First-principles data

Within r2SCAN, In2Ga4As5Sb in P3m1 (-1% uniaxial strain along [11-20]) is found to have a strain energy of 0.788 meV atom⁻¹ and a stress along the uniaxial loading direction (positive for tension) of -0.952 GPa. La3 O6 Y1 in Cm, #8 (-1% biaxial strain in the (001) plane) was studied in PBEsol, where its distance from Y to its farthest first-shell neighbor equals 2.704 Å and its lattice strain Δd/d0 of the (001) planes equals 0.541 %.